r2SCAN shifted to the HSE06 gap run on Al1 Mg2 O6 Sb1 (space group R3, No. 146) finished: photon energy hν at the 1 per micron onset of direct absorption = 5.32 eV, calculated absorption onset relative to the band gap = 0.13 eV, photon energy hν at the 10 per micron onset of direct absorption = 5.89 eV, absorption coefficient at 589 nm from direct transitions = 0.00 per μm, ideal solar cell efficiency for a 0.5 μm thick absorber with direct absorption only = 0.0 %
r2SCAN shifted to the HSE06 gap + SOC run on Br4 I2 Th1 Tl2 (space group C2/m, No. 12) finished: photon energy hν at the 1 per micron onset of direct absorption = 4.04 eV, calculated absorption onset relative to the band gap = 0.12 eV, photon energy hν at the 10 per micron onset of direct absorption = 4.21 eV, absorption coefficient at 589 nm from direct transitions = 0.00 per μm, ideal solar cell efficiency for a 0.5 μm thick absorber with direct absorption only = 0.0 %
r2SCAN shifted to the HSE06 gap run on F6 Sn1 Sr1 (space group R-3, No. 148) finished: photon energy hν at the 1 per micron onset of direct absorption = 8.63 eV, calculated absorption onset relative to the band gap = 0.51 eV, photon energy hν at the 10 per micron onset of direct absorption = 8.88 eV, absorption coefficient at 589 nm from direct transitions = 0.00 per μm, ideal solar cell efficiency for a 0.5 μm thick absorber with direct absorption only = 0.0 %
r2SCAN+rVV10 shifted to the HSE06 gap run on C12H28O4P2Se4 (space group P-1, No. 2) finished: photon energy hν at the 1 per micron onset of direct absorption = 3.56 eV, calculated absorption onset relative to the band gap = 0.23 eV, photon energy hν at the 10 per micron onset of direct absorption = 3.58 eV, absorption coefficient at 589 nm from direct transitions = 0.00 per μm, ideal solar cell efficiency for a 0.5 μm thick absorber with direct absorption only = 1.1 %
r2SCAN+rVV10 shifted to the HSE06 gap run on C2H2AgN3 (space group P-1) finished: photon energy hν at the 1 per micron onset of direct absorption = 5.22 eV, calculated absorption onset relative to the band gap = 0.25 eV, photon energy hν at the 10 per micron onset of direct absorption = 5.86 eV, absorption coefficient at 589 nm from direct transitions = 0.00 per μm, ideal solar cell efficiency for a 0.5 μm thick absorber with direct absorption only = 0.0 %
r2SCAN+U shifted to the HSE06 gap run on Ag1 F1 Ni1 O4 S1 (space group P-1, No. 2) finished: photon energy hν at the 1 per micron onset of direct absorption = 4.93 eV, calculated absorption onset relative to the band gap = 0.12 eV, photon energy hν at the 10 per micron onset of direct absorption = 6.50 eV, absorption coefficient at 589 nm from direct transitions = 0.00 per μm, ideal solar cell efficiency for a 0.5 μm thick absorber with direct absorption only = 0.0 %
r2SCAN shifted to the HSE06 gap run on Ba1 O6 Si2 Sn1 (space group Cmcm, No. 63) finished: photon energy hν at the 1 per micron onset of direct absorption = 4.99 eV, calculated absorption onset relative to the band gap = 0.34 eV, photon energy hν at the 10 per micron onset of direct absorption = 5.00 eV, absorption coefficient at 589 nm from direct transitions = 0.00 per μm, ideal solar cell efficiency for a 0.5 μm thick absorber with direct absorption only = 0.0 %
r2SCAN shifted to the HSE06 gap run on As2 Ca1 In2 O7 (space group R32, No. 155) finished: photon energy hν at the 1 per micron onset of direct absorption = 4.34 eV, calculated absorption onset relative to the band gap = 0.16 eV, photon energy hν at the 10 per micron onset of direct absorption = 4.51 eV, absorption coefficient at 589 nm from direct transitions = 0.00 per μm, ideal solar cell efficiency for a 0.5 μm thick absorber with direct absorption only = 0.0 %